Crystal; Symmetry; System; Theory; Remark; Result
Ge-I; -; (Sb(Ge)–V(Ge)) defect complex, at the experimental lattice parameters, charge state -3; r2SCAN; -; "mean Bader charge per atom for 3 Ge atoms lying 2.5 Å from the defect center 0.06 e; mean Bader charge per atom for 3 Ge atoms lying 3.3 Å from the defect center -0.06 e; mean Bader charge per atom for 6 Ge atoms lying 4.0 Å from the defect center -0.03 e; mean Bader charge per atom for 3 Ge atoms lying 4.7 Å from the defect center -0.03 e"
Ge substituting for Ti in amorphous Ti35Al15N50; -; mean value over the sites sampled; r2SCAN; a learned potential made the glass; "net Bader charge of Ge 1.24 e; V_B(Ge) 12.5 Å3; on-site magnetic moment of Ge 0 μB; nearest-neighbor distance of Ge 1.92 Å"
V2N; P-31m; Ge diffusion by exchange with a vacancy, occupying the V lattice site, associated with a missing V atom; r2SCAN; -; "Bader charge on Ge at the saddle point -0.03 e; magnetic moment of Ge at the transition state 0.03 μB; defect relaxation volume in the saddle-point configuration 4.1 Å3; minimum Ge-N distance at the transition state 1.97 Å; minimum Ge-V distance at the transition state 2.45 Å"
wurtzite GaN; P63mc; Ge on Ga's site next to Li on Ga's site, charge -1, atom: Ge with 4 N at 1.82 to 1.90 Å, part of the defect; r2SCAN; -; Ge Bader charge q (ground state) 2.02 e
MoN; Pnma; Ge(Mo); r2SCAN; -; "Ge Bader charge 1.34 e; atomic magnetic moment of germanium 0 μB; relaxation volume 1.2 Å3; d_min(Ge-N) 2.07 Å; d_min(Ge-Mo) 2.67 Å"
VN; P-6m2; Ge(V); r2SCAN; -; "Ge Bader charge 1.40 e; atomic magnetic moment of germanium 0 μB; relaxation volume 2.9 Å3; d_min(Ge-N) 2.12 Å; d_min(Ge-V) 2.66 Å"
alpha-Al2O3; R-3c; (Ge(Al)–La(Al)) defect complex, charge -1, atom: Ge with 6 O at 2.04 to 2.32 Å, part of the defect; r2SCAN; -; Ge Bader charge q (ground state) 1.35 e
IrO2; P4_2/mnm; Ge(O); r2SCAN; -; "Ge Bader charge 1.32 e; atomic magnetic moment of germanium 0 μB; relaxation volume 10.1 Å3; d_min(Ge-O) 1.88 Å; d_min(Ge-Ir) 2.27 Å"
Mo2C; Pbcn; Ge migration by the interstitial mechanism, axes a < c < b; r2SCAN; -; "Bader charge on Ge in the most stable configuration -0.25 e; magnetic moment of the germanium atom in the minimum-energy configuration 0 μB; relaxation volume in the lowest-energy state 16.2 Å3; minimum Ge-Mo distance in the ground state 2.36 Å; minimum Ge-C distance in the ground state 2.37 Å"
Nb4N3; I4/mmm; Ge(i) migration; r2SCAN; -; "Bader charge on Ge at the saddle point -0.85 e; magnetic moment of Ge at the transition state 0 μB; defect relaxation volume in the saddle-point configuration 19.3 Å3; minimum Ge-Nb distance at the transition state 2.24 Å; minimum Ge-N distance at the transition state 2.75 Å"
ZrSi2; Cmcm; added Ge atom, occupying a Si site after displacing its Si atom; r2SCAN; -; "Ge Bader charge -0.63 e; atomic magnetic moment of germanium 0 μB; relaxation volume 17.6 Å3; d_min(Ge-Si) 2.51 Å; d_min(Ge-Zr) 2.81 Å"
cubic Y2O3; Ia-3; Ge on Y's site next to Ge on Y's site, charge -2, on the Y site with 6 O at 2.25 to 2.33 Å and the Y site with 6 O at 2.28 Å, atom: Ge with 3 O at 1.86 to 2.10 Å, part of the defect; r2SCAN; -; Ge Bader charge q (ground state) 1.26 e
single Ge impurity atom in amorphous BN with sp² bonding; -; q = 0, mean over supercells; r2SCAN; "the glass is a bond-switching model; the guest binds to a flaw of the glass in some cells"; "Bader charge of Ge at the start of migration 0.83 e; total magnetic moment in the initial state of migration 0.0 μB; distance from Ge to its nearest atom at the start of migration 2.01 Å; elastic strain energy of the glass network at the start of migration 0.36 eV"
amorphous NbN with one added Ge atom; -; initially placed in the largest voids and relaxed, averaged over sites; r2SCAN; a learned potential made the glass; "Q_B(Ge) at the TS of the lowest-E_a hop 0.01 e; atoms-in-molecules (AIM) volume of Ge at the saddle of the easiest diffusion jump 16.8 Å3; atomic magnetic moment of Ge at the saddle of the minimum-barrier hop 0 μB; nearest-neighbour distance of Ge at the saddle point of the lowest-barrier hop 2.01 Å"
α-quartz GeO2; P3121; F on O's site next to interstitial H, charge 0; r2SCAN; -; "net Bader charge of one germanium atom located 1.9 Å from the centre of the defect 2.21 e; net Bader charge of one germanium atom located 2.0 Å from the centre of the defect 2.54 e; net Bader charge of one oxygen atom located 2.7 Å from the centre of the defect -1.25 e; mean Bader charge per atom for 3 O atoms lying 2.8 Å from the defect center -1.26 e; net Bader charge of one oxygen atom located 3.0 Å from the centre of the defect -1.27 e; net Bader charge of one oxygen atom located 3.2 Å from the centre of the defect -1.26 e"
ZrB2; P6/mmm; Ge on B's site; r2SCAN; -; "Ge Bader charge -0.82 e; atomic magnetic moment of germanium 0 μB; relaxation volume 10.9 Å3; d_min(Ge-B) 2.01 Å"